Simulation summary

pristine Ge(100) in the p(2×2) buckled-dimer reconstruction after an uptake of 4.7 HF nm⁻², recoil ejection of H from the surface, single trajectory, H bonded to 1 surface Ge atom and 0.16 Å lower than the highest atom, given 3.387 eV of kinetic energy along the outward normal, 1.28 nm² supercell, T = 0 K by r2SCAN molecular dynamics -> E⊥(H) at t = 2.25 fs 2.24 eV, E⊥(H) at t = 5.37 fs 0.92 eV, E⊥(H) at t = 10.31 fs 0.38 eV, E⊥(H) at t = 16.32 fs 0.20 eV
Si0.5Ge0.5(100)-(2×1), with one H on each dimer atom, then modified (added O: 13.1 per nm²), recoil ejection of H from the surface, kick along the outward normal to the H atom, which has 1 H-O bond to the surface and is outermost, 1.22 nm² cell at 0 K, one trajectory after a recoil of 6.822 eV by r2SCAN molecular dynamics -> E⊥(H) at t = 1.53 fs 5.55 eV, E⊥(H) at t = 3.34 fs 2.79 eV, E⊥(H) at t = 6.22 fs 0.72 eV, E⊥(H) at t = 12.96 fs 0.12 eV